First-principles data

Crystal & Method & Remark & Result \\
\hline
elementary step N2* → 2N* on the Mo(111) surface & harmonic transition-state theory on rev-vdW-DF2 & this method missed its lab check on barriers & log10(k1/s⁻¹), forward step, T = 200 °C 11.6; log10(k1/s⁻¹), forward step, T = 300 °C 11.9; log10(k1/s⁻¹), forward step, T = 400 °C 12.0; log10 kb (s⁻¹ per site, unit coverages) at 300 °C -3.4; log10 of the reaction probability per gas-surface collision at 300 °C 0.0 \\
the reaction CH2CHCH2O* + O* → CH2CHCHO* + OH* on Ru(0001) & harmonic transition-state theory on rev-vdW-DF2 & this method missed its lab check on barriers & log10 of the forward reaction rate per site in s⁻¹ at unit coverages and 200 °C -2.3; log10 of the forward reaction rate per site in s⁻¹ at unit coverages and 300 °C 0.5; log10 of the forward reaction rate per site in s⁻¹ at unit coverages and 400 °C 2.5; log10 kb (s⁻¹ per site, unit coverages) at 300 °C 1.8 \\
step in which adsorbed CH2CNCH and adsorbed O react to give adsorbed CHCNCH and adsorbed OH on Ir(111) & harmonic transition-state theory on rev-vdW-DF2 & this method missed its lab check on barriers & log10 of the forward reaction rate per site in s⁻¹ at unit coverages and 200 °C 1.9; log10 of the forward reaction rate per site in s⁻¹ at unit coverages and 300 °C 3.8; log10 of the forward reaction rate per site in s⁻¹ at unit coverages and 400 °C 5.2; log10 kb (s⁻¹ per site, unit coverages) at 300 °C 4.0 \\